Calculated properties

Formula, Case, Functional, Remark, Number of free carriers per dopant in the host's bands
R3m-structured InGaZnO4 with 7.7×10²⁰ Lu atoms per cubic centimeter in place of 6.25% of its Ga atoms, "Ga and Zn on separate crystal planes, periodically arranged neutral dopants, cell fixed to the undoped r2SCAN one, spin-orbit interaction omitted", TASK on r2SCAN geometries, not checked against measurements, 0.00
"InAs:Al (F-43m, N_Al = 5.6×10²⁰ cm⁻³, 3.12% of In sites)", "periodic dopant array, charge state q = 0, cell fixed to the undoped r2SCAN+rVV10 lattice, no SOC", LAK on r2SCAN geometries, not checked against measurements, 0.00
"InP:N (F-43m, N_N = 6.1×10²⁰ cm⁻³, 3.12% of P sites)", "periodic dopant array, charge state q = 0, cell fixed to the undoped r2SCAN+rVV10 lattice, no SOC", r²SCAN, not checked against measurements, 0.00
AlAs (space group F-43m) doped with O to 1.4×10²¹ cm⁻³ (6.25% substitution of As), "periodic doping, neutral charge state, lattice vectors held at pristine r2SCAN values, 3m symmetry at the dopant, SOC off", HSE06 on r2SCAN geometries, not checked against measurements; one dopant per cell can't show mixed charge states, 0.00
"AlSb:Ge (F-43m, N_Ge = 2.7×10²⁰ cm⁻³, 1.56% of Al sites)", "periodic dopant array, charge state q = 0, cell fixed to the undoped r2SCAN+rVV10 lattice, no SOC", LAK on r2SCAN geometries, not checked against measurements; one dopant per cell can't show mixed charge states, 0.00
"InAs:Sc (F-43m, N_Sc = 5.6×10²⁰ cm⁻³, 3.12% of In sites)", "periodic dopant array, charge state q = 0, cell fixed to the undoped r2SCAN+rVV10 lattice, no SOC", r²SCAN, not checked against measurements, 0.00
In2O3 (Ia-3) doped with lanthanum to 4.8×10²⁰ cm⁻³ (1.56% of the indium sites), "dopants: neutral and periodic, site neighbors: 6 O, lattice: undoped r2SCAN, site symmetry: 2, SOC: off", r²SCAN, "not checked against measurements; another form is close in energy, and other methods may prefer it", 0.00
3C-SiC (F-43m) with Zn on 3.12% of the C sites (1.5×10²¹ cm⁻³), "periodic array of neutral dopants, at the undoped r2SCAN lattice, no spin-orbit coupling", HSE06 on r2SCAN geometries, not checked against measurements; one dopant per cell can't show mixed charge states, 0.00